compound, system, theory, remark, result
an adlayer of IrCp on Ir(111), 1.61 nm² cell, optB88-vdW//rev-vdW-DF2, not checked against measurements, "average formation energy per adsorbate with respect to solid Ir, CH4 gas and H2 gas, 4.3 adsorbates/nm² 5.30 eV"
BH adsorbed on Rh(211), cell cross-section 1.07 nm^2, optB88-vdW//rev-vdW-DF2, -, "E_form per adsorbate (mean, 20.6 nm⁻², reference states BH3(g), H2(g)) -1.51 eV; E_form per adsorbate (mean, 22.5 nm⁻², reference states BH3(g), H2(g)) -1.43 eV"
C adatom layer on CoSi2(110) terminated by both Co and Si atoms, cell cross-section 1.21 nm^2, rev-vdW-DF2, not checked against measurements, "E_form per adsorbate (mean, 0.8 nm⁻², reference states CH4(g), H2(g)) 2.22 eV; E_form per adsorbate (mean, 2.5 nm⁻², reference states CH4(g), H2(g)) 2.35 eV"
an adlayer of atomic O on Ru(10-11), 0.93 nm² cell, rev-vdW-DF2, -, "average formation energy per adsorbate at a coverage of 1.1 nm⁻², relative to gas-phase O2 -3.14 eV; average formation energy per adsorbate at a coverage of 4.3 nm⁻², relative to gas-phase O2 -3.06 eV; average formation energy per adsorbate at a coverage of 7.6 nm⁻², relative to gas-phase O2 -2.89 eV; average formation energy per adsorbate at a coverage of 9.7 nm⁻², relative to gas-phase O2 -2.69 eV; average formation energy per adsorbate at a coverage of 11.9 nm⁻², relative to gas-phase O2 -2.47 eV; average formation energy per adsorbate at a coverage of 15.1 nm⁻², relative to gas-phase O2 -2.18 eV"
layer of atomically adsorbed oxygen on the (010) face of NiSi terminated by Ni and Si (indexed with b < a < c), cell cross-section 1.16 nm^2, rev-vdW-DF2, not checked against measurements; the surface itself rearranges, "average formation energy per adsorbate at a coverage of 6.9 nm⁻², relative to gas-phase O2 -3.59 eV; average formation energy per adsorbate at a coverage of 10.4 nm⁻², relative to gas-phase O2 -3.56 eV; average formation energy per adsorbate at a coverage of 11.3 nm⁻², relative to gas-phase O2 -3.49 eV; average formation energy per adsorbate at a coverage of 12.1 nm⁻², relative to gas-phase O2 -3.44 eV; average formation energy per adsorbate at a coverage of 13.9 nm⁻², relative to gas-phase O2 -3.35 eV"
N(CH3)2 adlayer on Si-terminated TiSi2 (C54) (111), cell cross-section 1.36 nm^2, RPBE//rev-vdW-DF2, "not checked against measurements; the surface itself rearranges; may be far too high, as forms that rebuild the surface were set aside", "Ē_f per adsorbate (θ = 6.6 nm⁻², zero of energy: CH4(g), NH3(g), H2(g)) 3.21 eV; Ē_f per adsorbate (θ = 7.3 nm⁻², zero of energy: CH4(g), NH3(g), H2(g)) 3.46 eV; Ē_f per adsorbate (θ = 8.1 nm⁻², zero of energy: CH4(g), NH3(g), H2(g)) 3.92 eV; Ē_f per adsorbate (θ = 8.8 nm⁻², zero of energy: CH4(g), NH3(g), H2(g)) 4.50 eV"
I adatom layer on HfN(100) terminated by both Hf and N atoms, cell cross-section 1.03 nm^2, rev-vdW-DF2, not checked against measurements; lies above a mixture of thinner and denser layers in rev-vdW-DF2; the program warned about an electronic state, "average formation energy per adsorbate at a coverage of 6.8 nm⁻², relative to gas-phase I2 -2.08 eV"
an adlayer of atomic N on Al-terminated RuAl(100), 1.07 nm² cell, r2SCAN+rVV10//rev-vdW-DF2, not checked against measurements; lies above a mixture of thinner and denser layers in rev-vdW-DF2, "average formation energy per adsorbate at a coverage of 3.7 nm⁻², relative to gas-phase N2 -0.58 eV; average formation energy per adsorbate at a coverage of 5.6 nm⁻², relative to gas-phase N2 -0.67 eV; average formation energy per adsorbate at a coverage of 7.4 nm⁻², relative to gas-phase N2 -0.73 eV; average formation energy per adsorbate at a coverage of 9.3 nm⁻², relative to gas-phase N2 -0.78 eV"
hydrogen adatom layer on (110)-oriented tetragonal-phase MoSi2 with Mo/Si surface termination, cell cross-section 1.25 nm^2, optB88-vdW//rev-vdW-DF2, not checked against measurements, "average formation energy per adsorbate at a coverage of 22.4 nm⁻², relative to gas-phase H2 -0.07 eV; average formation energy per adsorbate at a coverage of 24.0 nm⁻², relative to gas-phase H2 0.01 eV"
SiCl adsorbed on Ni(111), cell cross-section 0.85 nm^2, optB88-vdW//rev-vdW-DF2, "not checked against measurements; at best metastable in rev-vdW-DF2; a forced packing, past saturation", "Ē_f per adsorbate (θ = 13.0 nm⁻², zero of energy: SiH4(g), HCl(g), H2(g)) -0.87 eV"
an adlayer of CN on Al/Co-terminated CoAl(110), 0.91 nm² cell, RPBE//rev-vdW-DF2, not checked against measurements; the surface itself rearranges; at best metastable in rev-vdW-DF2, "Ē_f per adsorbate (θ = 7.7 nm⁻², zero of energy: CH4(g), NH3(g), H2(g)) 2.71 eV; Ē_f per adsorbate (θ = 9.9 nm⁻², zero of energy: CH4(g), NH3(g), H2(g)) 3.11 eV"
an adlayer of CH3C on Si-terminated ZrSi2(021) (axes c < a < b), 0.92 nm² cell, optB88-vdW//rev-vdW-DF2, not checked against measurements; the surface itself rearranges, "E_form per adsorbate (mean, 8.7 nm⁻², reference states CH4(g), H2(g)) 2.25 eV; E_form per adsorbate (mean, 9.8 nm⁻², reference states CH4(g), H2(g)) 2.41 eV"